Calculated properties

a mean-field microkinetic model on rev-vdW-DF2 (worse than guessing on published processes) predicts that thermal atomic layer deposition of iridium from Ir(cod)Cp and O₃ on the Ir(100) surface (doses: 10 Pa for 2 s then 100 Pa for 10 s, with 5 s purges, cod: 1,5-cyclooctadiene) (remark: this model missed its lab check; the model has no sink for the precursor's carbon, so any that stays limits growth; self-limited growth) has a net per-cycle Ir growth at 300 °C of 1.9 atoms/nm².